Calculated properties

GGA-PBE gives SnAg$_{2}$BaS$_{4}$ [I222] (shear strain of +4.5% between the [100] and [010] directions) a harmonic average of the effective mass of holes over crystal directions of 0.466 m0, an energy difference ΔE with respect to the unstrained lattice of 2.433 meV/atom and a τ of 0.659 GPa.
PET-OMAD-S+D3(BJ) (machine-learned potential) gives In2Ga3P3As2 [Cm] a mean atomic volume of 22 Å³/atom.